Simulation summary

Compound & System & Theory & B–F separation for the bond created by the reaction [Å] & B-F Mayer bond order (bond formed by the reaction) \\
\hline
pre-reaction complex of the gas-phase ligand exchange HfH$_2$F$_2$ + BH$_3$ → HfH$_3$F + BH$_2$F & singlet state & ωB97X-D3(BJ) & 3.56 & 0.00 \\